| Compound | Symmetry | Method | ε∞ (r2SCAN) |
|---|---|---|---|
| C1 F6 O2 Te1 | Cmmm, orthorhombic | r2SCAN | 1.99 |
| brannerite-type ZnV2O6 | C2/m | r2SCAN | 5.31 |